Simulation summary

* W3Ru2Ni [P4/mmm, no. 123]: PET-OMat-S (machine-learned potential) (remark: without LO-TO splitting) highest phonon wavenumber at q = 0 (without LO–TO splitting) 207 cm⁻¹
* TiCoPtAl [Pmma, no. 51]: SevenNet-0 (machine-learned potential) (remark: without LO-TO splitting) highest phonon wavenumber at q = 0 (without LO–TO splitting) 314 cm⁻¹